Computed values

crystal, space group, expt., functional, remark, enthalpy of formation [eV per atom]
BeCu2Br4, I-42m, -, r2SCAN+SOC, doubtful: it includes the strain energy of another functional's geometry, -0.8
orthorhombic zinc aluminate, No. 63, "ZnAl2O4 (Fd-3m): formation enthalpy = -2071 kJ/mol, or -3.0668 eV/atom (298 K)", SevenNet-0+D3(BJ) (machine-learned potential), -, -2.6
cubic Ba2 Ir3 O9, No. 197, -, DFT-HSE06, "doubtful: a missing or small moment may come from starting with too little spin, or none", -1.4
orthorhombic Ru1 V4 W1, No. 65, -, optB88-vdW, doubtful: it includes the strain energy of another functional's geometry, -0.2
Fe6SiSn2, P-62m, -, PET-OMat-S (machine-learned potential), -, 0.0
orthorhombic N2 Ti3 Zr1, No. 38, -, r2SCAN+SOC, -, -1.4
SnGeC3Si7, Cm, -, DFT-PBEsol, -, 0.3
monoclinic Mg1 S1 Se5 Zn5, No. 6, -, DFT-HSE06, -, -1.0
monoclinic Co1 Ge4 Pt2, No. 12, -, SevenNet-l3i5 (machine-learned potential), -, -0.3
orthorhombic Ge1 O8 Si1 Sn2, No. 44, -, MS-PBEl, doubtful: it includes the strain energy of another functional's geometry, -1.7
keatite (silicon dioxide), -, "SiO2 (low-quartz, P3121): formation enthalpy = -910.6 kJ/mol (298 K)", PBEsol+D3(BJ), doubtful: it includes the strain energy of another functional's geometry, -2.8
monoclinic Au1 Ba1 Sc1 Se3, No. 11, -, PET-MAD-S 1.6 (machine-learned potential), -, -1.6
monoclinic Pd1 Pt1 S3 Se1, No. 8, -, r2SCAN+D3(BJ), -, -0.4
ZrCd, P4/nmm, -, DFT (LDA), doubtful: it includes the strain energy of another functional's geometry, -0.1
Zr3TiVN5, Imm2, -, MACE-MPA-0 (machine-learned potential), not the ground state, -1.5
Ru3Pt2Ag, Cm, -, DFT-HSE06, doubtful: it includes the strain energy of another functional's geometry, 0.2